- intermetallic TiPt₃Al₂ [No. 164]: r2SCAN ρ × λ (worst axis) 19.8 ×10⁻¹⁶ Ω m²
- intermetallic RuRh₅Pd₂ [No. 139]: r2SCAN imaginary dielectric function ε2 (interband only) at 0.5 eV 270, imaginary dielectric function ε2 (interband only) at 0.75 eV 160, imaginary dielectric function ε2 (interband only) at 1 eV 90, imaginary dielectric function ε2 (interband only) at 1.25 eV 58, imaginary dielectric function ε2 (interband only) at 1.5 eV 44, imaginary dielectric function ε2 (interband only) at 2 eV 29
- strontium silver magnesium fluoride (SrAgMgF₆) [No. 102]: HSE06 calculated VBM–CBM gap 2.56 eV
- intermetallic BaMg₈Al₄ [No. 139]: r2SCAN CIELAB lightness L* 91, CIE a* -1, b* value 0.00, CIELAB chroma 1
- intermetallic Ti₅Rh₆In [No. 10]: r2SCAN Ti–Rh nearest-neighbor distance 2.61 Å, Rh–In nearest-neighbor distance 2.73 Å
- AtCl₂Y [No. 12]: HSE06 calculated VBM–CBM gap 3.85 eV
- intermetallic BaSrNiCu [No. 160]: r²SCAN+rVV10 compression modulus 24 GPa
- intermetallic AgZnGa₂ [No. 15]: r2SCAN reflectance at 450 nm 76 %, reflectance at 550 nm 78 %, reflectance at 633 nm 78 %, reflectance at 650 nm 78 %
- Al₃Au₂NiScZr₂ [No. 38]: r2SCAN density of states at the Fermi level 0.53 per eV per atom
- calcium manganese oxide (CaMn₂O₄) [No. 57]: r²SCAN+U band-gap shift per unit pressure -39.8 meV/GPa, calculated dE_g/d ln V 4.92 eV, calculated slope of the minimum direct gap vs. ln(V/V0) 4.92 eV, d(log moment)/d(log volume) 0.18, modulus of hydrostatic compression 124 GPa
- rubidium silver niobium bromide (RbAg₂NbBr₈) [No. 2]: r²SCAN+rVV10 E(VB) − E(VB−1) 0.65 eV
- CoZn [Pmma]: r2SCAN reflectance at 450 nm 53 %, reflectance at 550 nm 58 %, reflectance at 633 nm 62 %, reflectance at 650 nm 62 %
- RbLiBeF4 [P63]: r2SCAN electric field gradient Vzz at Rb -2.81 ×10²¹ V/m², EFG asymmetry (Rb) 0.00, unsigned quadrupole coupling constant (QCC) of Rb 9.08 MHz, highest zero-field quadrupole resonance frequency of the Rb nuclei 4.54 MHz, electric field gradient Vzz at Li 0.044 ×10²¹ V/m², EFG asymmetry (Li) 0.00
- intermetallic Cr₃Al [No. 223]: r2SCAN Cr 3d PDOS per atom integrated over occupied states 5.0, centroid of the occupied Cr 3d PDOS (EF = 0) -2.52 eV, Al 3p PDOS per atom integrated over occupied states 2.6, centroid of the occupied Al 3p PDOS (EF = 0) -3.32 eV
- intermetallic TiNb₆Rh [No. 65]: r2SCAN CIELAB lightness L* 84, CIE a* -1, b* value 6, CIELAB chroma 6
- CaLa6OsI12 [R-3]: r²SCAN+rVV10 unsigned quadrupole coupling constant (QCC) of La 20.9 MHz, highest zero-field quadrupole resonance frequency of the La nuclei 4.38 MHz
- titanium zinc silicide (Ti₄ZnSi₇) [No. 119]: r2SCAN ωp 2.69 eV, Fermi-surface rms average of vF 3.28 ×10⁵ m/s, ρ·λ 24.1 ×10⁻¹⁶ Ω m², minimum plasma frequency 1.67 eV, maximum plasma energy ħω_p 3.07 eV, electrical resistivity times electron mean free path (ρ·λ) for transport along the best axis 18.5 ×10⁻¹⁶ Ω m²
- VGeSi [P3212]: r2SCAN net magnetic moment μ 0.10 μB per atom
- B₂CaPd₆PtSr₂ [No. 166]: r2SCAN ωp 2.57 eV, Fermi-surface rms average of vF 4.76 ×10⁵ m/s, ρ·λ 38.8 ×10⁻¹⁶ Ω m², minimum plasma frequency 2.00 eV, maximum plasma energy ħω_p 3.43 eV, electrical resistivity times electron mean free path (ρ·λ) for transport along the best axis 23.8 ×10⁻¹⁶ Ω m²
- intermetallic Ca₂Ag₃AuGa₄ [No. 115]: r2SCAN ωp 5.79 eV, Fermi-surface rms average of vF 7.82 ×10⁵ m/s, ρ·λ 12.0 ×10⁻¹⁶ Ω m², minimum plasma frequency 4.14 eV, maximum plasma energy ħω_p 6.46 eV, electrical resistivity times electron mean free path (ρ·λ) for transport along the best axis 9.61 ×10⁻¹⁶ Ω m²
- C₁₈H₁₆Cl₂N₄O₂S₂ [No. 2]: r²SCAN+rVV10 band-gap shift per unit pressure -77.2 meV/GPa, calculated dE_g/d ln V 0.94 eV, calculated slope of the minimum direct gap vs. ln(V/V0) 0.84 eV, modulus of hydrostatic compression 12.2 GPa
- Zr8Pd3Cu [P4/mmm]: r2SCAN reflectance at 450 nm 60 %, reflectance at 550 nm 62 %, reflectance at 633 nm 63 %, reflectance at 650 nm 63 %
- Se₅Sr₆Te [No. 12]: HSE06 calculated direct band gap 3.36 eV, calculated electronic band gap Eg with SOC included 2.70 eV, calculated lowest direct bandgap including spin-orbit interaction 3.21 eV
- zirconium cobalt boride (Zr₃CoB₇) [No. 63]: r2SCAN density of states at the Fermi level 0.28 per eV per atom
- scandium silicide (ScSi) [No. 62]: r2SCAN imaginary dielectric function ε2 (interband only) at 3 eV 15, imaginary dielectric function ε2 (interband only) at 5 eV 10
- intermetallic LaPdAuSn₂ [No. 11]: r2SCAN formation energy per atom -0.76 eV/atom
- intermetallic BaIr₂In₃ [No. 63]: r2SCAN 11 component of the elastic stiffness tensor in Voigt notation 79.7 GPa, 12 component of the elastic stiffness tensor in Voigt notation 83.6 GPa, 13 component of the elastic stiffness tensor in Voigt notation 45.3 GPa, 22 component of the elastic stiffness tensor in Voigt notation 155 GPa, 23 component of the elastic stiffness tensor in Voigt notation 69.8 GPa, 33 component of the elastic stiffness tensor in Voigt notation 182 GPa
- C20H14N6PdS4 [P-1]: r²SCAN+rVV10 24 component of the elastic stiffness tensor in Voigt notation 0.2 GPa, 25 component of the elastic stiffness tensor in Voigt notation -0.1 GPa, 26 component of the elastic stiffness tensor in Voigt notation 2.7 GPa, 34 component of the elastic stiffness tensor in Voigt notation 9.9 GPa, 35 component of the elastic stiffness tensor in Voigt notation 1.4 GPa, 36 component of the elastic stiffness tensor in Voigt notation -1.9 GPa
- F₈GeSr₂ [No. 12]: r2SCAN (remark: elastically unstable) ρ 4.09 g/cm^3
- Ag2VF7 [C2/c]: HSE06 calculated direct band gap 1.27 eV, calculated electronic band gap Eg with SOC included 1.24 eV
- CLaMo₂Si₂Y [No. 8]: r2SCAN calculated VBM–CBM gap 0.00 eV
- lanthanum rhodium antimonide (La₂Rh₆Sb) [No. 12]: r2SCAN density of states at the Fermi level 0.91 per eV per atom